Simulation summary

tetragonal BeGa<sub>2</sub>Se<sub>4</sub> [I-42m, tetragonal] by r2SCAN meta-GGA → hole mass in the heaviest direction 0.73 mₑ, holes' distance to the next band at their edge 0.00 eV, electrons' least distance to the next band, among the states near their edge 1.19 eV, holes' least distance to the next band, among the states near their edge 0.00 eV, distance from the electrons' edge to the other spin's 0.00 eV, distance from the holes' edge to the other spin's 0.00 eV
InGa2Se2S [P1] by r2SCAN+rVV10 → hole mass in the heaviest direction 1.97 mₑ, holes' distance to the next band at their edge 1.30 eV, electrons' least distance to the next band, among the states near their edge 0.50 eV, holes' least distance to the next band, among the states near their edge 1.20 eV, mean electron mass within the layers 0.16 mₑ
Ca2 Cd1 O6 W1 [P21/c] by r2SCAN meta-GGA → hole mass in the heaviest direction 7.38 mₑ, holes' distance to the next band at their edge 0.19 eV, electrons' least distance to the next band, among the states near their edge 0.31 eV, holes' least distance to the next band, among the states near their edge 0.00 eV, distance from the electrons' edge to the other spin's 0.00 eV, distance from the holes' edge to the other spin's 0.00 eV
trigonal CaAlSnH [P3m1, trigonal] by r2SCAN+rVV10 → hole mass in the heaviest direction 0.85 mₑ, holes' distance to the next band at their edge 0.00 eV, electrons' least distance to the next band, among the states near their edge 0.95 eV, holes' least distance to the next band, among the states near their edge 0.00 eV, mean mass of the heavier carrier 0.29 mₑ, contrast between the electrons' and the holes' directions 1.3